DFT results

formula, system, theory, remark, "EB(N 1s) (adsorbate-free surface E_vac = 0, calibrated to one experimental line) [eV]", N 1s chemical shift referenced to the substrate's own N 1s line [eV]
"Si3N4(0001) (β phase, NH2: 6.0 nm⁻², NH: 6.0 nm⁻²)", "surface N atom (bonded to 2 H and Si, and to Hf of the adsorbate; 0.1 Å above the adsorbate-free surface's top heavy atom) beside the adsorbed product of the step N-Hf(NMe2)3* + NH3 → N-Hf(NH2)(NMe2)2* + HNMe2 (earlier: Hf(NMe2)4 binds at N-H and loses NMe2 as HNMe2), coverage 0.67 per nm²", HSE06 ΔSCF on r2SCAN+rVV10 geometries, "its lab check passed, but had no case like this; the product may have lower forms", 402.67, 2.23